Calculated properties

Within PBEsol ΔSCF on r²SCAN+rVV10 geometries, a surface Pd atom (bonded to 9 Pd, and to As of the adsorbate; level with the adsorbate-free surface's top heavy atom; one of 2 alike) beside reacted AsH3 (split into As (on Pd) and 3 × H (on Pd)) on clean Pd(111) surface (coverage 0.95 per nm²) (remark: its lab check passed, but had no case like this; other products may be lower) is found to have a Pd 3d5/2 core-level binding energy relative to E_F (calibrated against one experimental peak) of 335.70 eV and a XPS chemical shift of Pd 3d5/2 from the substrate component of 0.62 eV.